Calculated properties

| compound | space group | functional | crystal density [g/cm3] | mean nearest-neighbor separation [Å] | a-axis lattice constant [Å] | lattice parameter b [Å] | c-axis length [Å] | mean bond length between the S site and its 2 nearest neighbours [Å] |
|---|---|---|---|---|---|---|---|---|
| InGaS2 | I222 | r2SCAN | 4.400 | 2.540 | 6.321 | 7.675 | 7.738 | 2.394 |